First-principles data

Task: estimate the r²SCAN+rVV10 result for the (0001) facet of Ca2NiCuAs2 [P-6m2] (no spin).
Answer: surface energy σ 1.37 J/m2

Task: estimate the the study of doping limits (r²SCAN+rVV10, against HSE06's band edges) result for Pb4MgSe5 [C2/m].
Answer: p-type pinning level E_pin − E_VBM -0.57 eV and depth of the n-type pinning level below the bottom of the conduction band 0.03 eV

In the lab, CaF2 (Fm-3m) shows a surface energy of 0.45 J/m² (experimental).
Q: What does r²SCAN+rVV10 give for orthorhombic calcium difluoride?
A: The mean surface energy of the equilibrium morphology is 0.89 J/m2, the largest {hkl} Wulff area fraction is 25 %, the flatness of the crystal's equilibrium form is 1.01, the equilibrium crystal shape (ECS) elongation is 1.14, the equilibrium crystal shape (ECS) sphericity Ψ is 0.95 and the E_f of a 5 nm nanoparticle is -4.181 eV/atom.

Q: What does r²SCANh give for K2BaCuGaSi3 [Pmn2_1]?
A: The computed min. direct gap is 0.86 eV, the computed energy gap including spin-orbit interaction is 0.83 eV, the crystal density is 3.17 g/cc and the decomposition energy (negative if stable) is 56 meV/atom.

Q: What does DFT (r2SCAN) give for Na3LiF4 [Pm-3m]?
A: The crystal density is 2.79 g/cc, the decomposition energy (negative if stable) is 52 meV/atom and the cohesive energy of the solid is 3.99 eV/atom.

Task: estimate the DFT (r2SCAN) result for Sc3TiC2 [P-4m2].
Answer: net magnetization 0.00 Bohr magnetons per atom

Q: What does DFT (PBEsol) give for Zr24IrO47 [P1]?
A: The net magnetization is 0.00 Bohr magnetons per atom.

Q: What does DFT (r2SCAN) give for La2CeThN4 [P2/m]?
A: The modulus of rigidity (G) is 78 GPa and the Young's modulus E is 196 GPa.